Calculations on La2FePtO6 (P-1, triclinic) with r2SCAN+U shifted to the HSE06 gap yield a refractive index n (λ → ∞) of 2.45, a high-frequency dielectric constant ε_∞ of 6.02, an index of refraction at 589 nm of 2.72, a Δn(λ → ∞) of 0.089, a Δn(589 nm) of 0.230 and a threshold energy for direct absorption of 1 per micrometer of 2.25 eV. Calculations on Ba5Cu2In (I4/mcm) with r2SCAN meta-GGA yield a shortest Cu–Cu bond length of 2.45 Å, a shortest Ba–Cu bond length of 3.40 Å and a shortest Ba–In bond length of 3.73 Å. Calculations on Ba6Pt2AuBr3 (C2/m) with r2SCAN+rVV10 yield a cell volume per atom of 36 Å3/atom. Calculations on Hf4N (Pm-3m) with r2SCAN meta-GGA yield a formation enthalpy of -0.8 eV/atom. With r2SCAN meta-GGA, we obtain for YPd2In (P6_3/mmc, hexagonal) an interband ε_2 at 0.5 eV of 84, an interband ε_2 at 0.75 eV of 27, an interband ε_2 at 1 eV of 19, an interband ε_2 at 1.25 eV of 14, an interband ε_2 at 1.5 eV of 9.7 and an interband ε_2 at 2 eV of 5.8. With r2SCAN meta-GGA, we obtain for epsilon-Ag2V4O11 a m_e* (DOS) of 3.6 m_0, a N_c at 300 K of 1.7e+20 cm⁻³, a CB1–CB2 separation of 1.07 eV, a m_h* of 2.6 m_0, a m_h* (DOS) of 6.2 m_0 and an effective density of states for holes at T = 300 K of 3.9e+20 cm⁻³. With r2SCAN+rVV10, we obtain for C10H4O2S2 (P2_1/c, monoclinic) a splitting of the top two valence bands of 0.00 eV. Calculations on Ba2Pd3PtSn4 (P-4m2, tetragonal) with r2SCAN meta-GGA yield an electron occupation of the 5p subshell per barium atom of 6.0, a barium 5p band centre (filled states only, Fermi level at zero) of -13.45 eV, an electron occupation of the 4d subshell per palladium atom of 9.4, a palladium 4d band centre (filled states only, Fermi level at zero) of -3.10 eV, an electron occupation of the 5d subshell per platinum atom of 9.2 and a platinum 5d band centre (filled states only, Fermi level at zero) of -3.19 eV.